DFT results

| crystal | symmetry | system | method | remark | result |
|---|---|---|---|---|---|
| Y4Ir2Pd | R-3m | Lu substituting for Y (7-fold site), 1 in 16 | r2SCAN+SOC | - | mean density of states in a window of roughly ±0.4 eV centred on EF 0.484 states/eV per atom |
| Au4In3Sb | Cm | - | r²SCAN | - | mean density of states in a window of roughly ±0.4 eV centred on EF 0.320 states/eV per atom |
| Rh3InPbS2 | R-3m | neutral antisite Rh on the S sublattice, 28-atom cell | r²SCAN | - | mean density of states in a window of roughly ±0.4 eV centred on EF 0.382 states/eV per atom |
| BaCu2Si | R-3m | Ni substituting for Cu, 1 in 16 | r²SCAN | - | mean density of states in a window of roughly ±0.4 eV centred on EF 0.419 states/eV per atom |
| YNi6Ge6 | P-31m | neutral vacancy on the Ge sublattice (site 1 of 3), 39-atom cell | PBEsol | - | mean density of states in a window of roughly ±0.4 eV centred on EF 0.591 states/eV per atom |
| Mg3ZrIr4 | P4/mmm | neutral vacancy on the Zr sublattice, 32-atom cell | r2SCAN+SOC | - | mean density of states in a window of roughly ±0.4 eV centred on EF 0.580 states/eV per atom |
| Nb3Cu2 | I4/mmm | W substituting for Nb (next to 2 Cu and 12 Nb), 1 in 15 | r²SCAN | - | mean density of states in a window of roughly ±0.4 eV centred on EF 0.555 states/eV per atom |
| Mg15Y | P-6m2 | Pb substituting for Mg (site 1 of 5), 1 in 45 | PBEsol | - | mean density of states in a window of roughly ±0.4 eV centred on EF 0.496 states/eV per atom |
| RhCo3Al4 | P4/mmm | Ni substituting for Rh, 1 in 4 | PBEsol | - | mean density of states in a window of roughly ±0.4 eV centred on EF 0.491 states/eV per atom; spin polarisation in the vicinity of the Fermi level 4.20 %; net spin magnetisation per cell 0.766 μB; highest spin moment of any atom 0.173 μB |
| VRuNiGa | I-4m2 | - | WC | - | mean density of states in a window of roughly ±0.4 eV centred on EF 0.799 states/eV per atom |
| CaCo6As4 | P-6m2 | Ir substituting for Co (11-fold site), 1 in 18 | HSE12s | - | mean density of states in a window of roughly ±0.4 eV centred on EF 0.264 states/eV per atom |
| Sc2MnPd9 | P4/mmm | Hf substituting for Sc, 1 in 4 | HSE06 | - | mean density of states in a window of roughly ±0.4 eV centred on EF 0.475 states/eV per atom; spin polarisation in the vicinity of the Fermi level -6.11 %; net spin magnetisation per cell 9.553 μB; highest spin moment of any atom 4.540 μB |
| Ir5Rh | Amm2 | Pd substituting for Rh, 1 in 6 | LDA | - | mean density of states in a window of roughly ±0.4 eV centred on EF 1.271 states/eV per atom |
| CaAuBi | Cmc21 | neutral vacancy on the Ca sublattice, 24-atom cell | r²SCAN | doubtful: the average over energy may be far from the value at the Fermi level itself, and can even change the other way | mean density of states in a window of roughly ±0.4 eV centred on EF 0.235 states/eV per atom |
| Ba5Ga5Sn | P-6m2 | As substituting for Sn, 1 in 4 | optPBE-vdW | - | mean density of states in a window of roughly ±0.4 eV centred on EF 0.399 states/eV per atom |
| HfZr3STe7 | P3m1 | neutral antisite Zr on the Te sublattice (site 4 of 7), 48-atom cell | rVV10 | - | mean density of states in a window of roughly ±0.4 eV centred on EF 0.436 states/eV per atom |
| MgLi3 | Pm-3m | Pb substituting for Li, 1 in 24 | PBEsol+D3(BJ) | - | mean density of states in a window of roughly ±0.4 eV centred on EF 0.436 states/eV per atom |
| Pt3ZnSb2 | Cmcm | - | HSE06 | - | mean density of states in a window of roughly ±0.4 eV centred on EF 0.304 states/eV per atom |
| Mo2C | P-31m | Ge substituting for C (site 2 of 2), 1 in 9 | HSE06 | - | mean density of states in a window of roughly ±0.4 eV centred on EF 0.498 states/eV per atom |
| CaHf3N4 | P63/mmc | - | MGGAC | - | mean density of states in a window of roughly ±0.4 eV centred on EF 0.232 states/eV per atom |
| Ta8CuAuAl2 | P422 | - | r²SCAN | - | mean density of states in a window of roughly ±0.4 eV centred on EF 0.617 states/eV per atom |
| RhAl2 | P-62m | Pd substituting for Rh (site 1 of 2), 16.7% Pd | HSE06 | - | mean density of states in a window of roughly ±0.4 eV centred on EF 0.223 states/eV per atom |
| Ti6Ni7 | R-3m | - | HSE06 | - | mean density of states in a window of roughly ±0.4 eV centred on EF 0.678 states/eV per atom |
| Ti3NbRu4 | P4/mmm | neutral B interstitial, 32-atom cell | r²SCAN | - | mean density of states in a window of roughly ±0.4 eV centred on EF 0.366 states/eV per atom |
| Pd2SnSe3 | P-3 | neutral Se vacancy, 36-atom cell | HSE06 | - | mean density of states in a window of roughly ±0.4 eV centred on EF 0.330 states/eV per atom |
| Zr2NiCu3Si4 | P-4m2 | Ag substituting for Cu (site 1 of 3), 1 in 12 | PBEsol | - | mean density of states in a window of roughly ±0.4 eV centred on EF 0.249 states/eV per atom |
| AgTlO2 | R-3m | Au substituting for Ag, 25% Au | WC | - | mean density of states in a window of roughly ±0.4 eV centred on EF 0.300 states/eV per atom |
| HfTiNbN3 | P3m1 | C substituting for N (next to 3 Hf and 3 Nb), 1 in 27 | SCAN+rVV10 | doubtful: the result may have an error that comes from the set-up or the analysis | mean density of states in a window of roughly ±0.4 eV centred on EF 0.355 states/eV per atom |
| Al4Zr2C5 | R-3m | Pt substituting for Al (site 2 of 2), 6.25% Pt | optB88-vdW | - | mean density of states in a window of roughly ±0.4 eV centred on EF 0.190 states/eV per atom |
| La2Te5 | P21/m | Se substituting for Te (site 5 of 5), 1 in 20 | rVV10 | doubtful: it relaxed to a cell whose proportions differ from the given one's by over 8% | mean density of states in a window of roughly ±0.4 eV centred on EF 0.272 states/eV per atom |
| CaLa3Pt2 | Pmc21 | neutral antisite Ca on the Pt sublattice (next to 2 Ca and 5 La), 24-atom cell | optB88-vdW | - | mean density of states in a window of roughly ±0.4 eV centred on EF 1.031 states/eV per atom |
| Ti4Ga2AlGe5 | C2 | Hf substituting for Ti (12-fold site), 1 in 16 | r2SCAN+SOC | - | mean density of states in a window of roughly ±0.4 eV centred on EF 0.417 states/eV per atom |